Computed values

A (001) slab of tetragonal calcium cobalt fluoride (CaCoF₄) (I4₁/a, tetragonal) (slab thickness = 5.5 Å) was studied in r2SCAN, where its largest spin moment on one atom equals 2.600 μB.

Within PET-OMAD-S (machine-learned potential), triclinic SrTl₂AsP (P1, triclinic) is found to have a shear modulus (Hill average) of 24.42 GPa, a Young's modulus (Hill average) of 61.45 GPa, a highest zone-centre vibration of the computed cell of 255.7 cm⁻¹, an energy of mixing from SrTl2As2 and SrTl2P2 in the R-3m structure of 1.310 meV/atom, a Poisson's ratio (Hill average) of 0.258 and a longitudinal speed of sound in a polycrystal of 3.254 km/s.

A neutral zinc monovacancy (site 2 of 3) in monoclinic Zn₆S₅Te (C2, monoclinic) (supercell size: 36 atoms) was studied in r2SCAN, where its mean outward shift of the defect site's first shell of neighbours equals 0.015 Å and its largest shift of a host atom equals 0.139 Å.

Within LDA, a neutral Cu vacancy (site 1 of 2) in Cu3AsSe4 (Pmn21) (32-atom cell) is found to have a density of states within about 0.4 eV of the Fermi level of 0.381 states/eV per atom.